intermetallic Na2CaHg (space group #99)
functional: r2SCAN+rVV10
transport spin polarization (negative if minority spins dominate): 0.0 %

intermetallic CaPdCd (space group #62)
functional: r2SCAN meta-GGA
transport spin polarization (negative if minority spins dominate): 0.0 %
anisotropy ratio of the plasma frequency (max/min): 1.08

magnesium ruthenium boride MgRuB2 (space group #62)
functional: r2SCAN meta-GGA
transport spin polarization (negative if minority spins dominate): 0.0 %
minimum plasma frequency over all directions: 1.56 eV
highest Drude plasma frequency along any direction: 3.09 eV
ρλ product: 30.4 10⁻¹⁶ Ω m²
resistivity–mean free path product along the most favorable axis: 19.8 10⁻¹⁶ Ω m²
ρλ figure of merit along the least favorable axis: 58.2 10⁻¹⁶ Ω m²

Ti3Mo2Si3C (space group #193)
functional: r2SCAN meta-GGA
transport spin polarization (negative if minority spins dominate): 0.0 %

gold zirconium telluride AuZrTe5 (space group #63)
functional: r2SCAN+rVV10
transport spin polarization (negative if minority spins dominate): 0.0 %
rms Fermi velocity: 6.76 10⁵ m/s
minimum plasma frequency over all directions: 0.37 eV
ρλ product: 41.5 10⁻¹⁶ Ω m²
resistivity–mean free path product along the most favorable axis: 18.6 10⁻¹⁶ Ω m²
maximum plasma frequency: 4.51 eV

intermetallic Ca3Zn2Ga2 (space group #71)
functional: r2SCAN+rVV10
transport spin polarization (negative if minority spins dominate): 0.0 %
rms Fermi velocity: 5.61 10⁵ m/s
minimum plasma frequency over all directions: 1.85 eV
ρλ product: 18.0 10⁻¹⁶ Ω m²
resistivity–mean free path product along the most favorable axis: 10.7 10⁻¹⁶ Ω m²
ρλ figure of merit along the least favorable axis: 57.5 10⁻¹⁶ Ω m²

MoPo2Te2 (space group #187)
functional: r2SCAN+rVV10
transport spin polarization (negative if minority spins dominate): 0.0 %
rms Fermi velocity: 6.34 10⁵ m/s
minimum plasma frequency over all directions: 1.47 eV
ρλ product: 20.2 10⁻¹⁶ Ω m²
resistivity–mean free path product along the most favorable axis: 15.1 10⁻¹⁶ Ω m²
ρλ figure of merit along the least favorable axis: 61.7 10⁻¹⁶ Ω m²

ThCuPO (space group #129)
functional: r2SCAN meta-GGA
transport spin polarization (negative if minority spins dominate): 0.0 %
minimum plasma frequency over all directions: 0.39 eV
highest Drude plasma frequency along any direction: 0.87 eV
ρλ product: 295.3 10⁻¹⁶ Ω m²
resistivity–mean free path product along the most favorable axis: 227.6 10⁻¹⁶ Ω m²
ρλ figure of merit along the least favorable axis: 729.0 10⁻¹⁶ Ω m²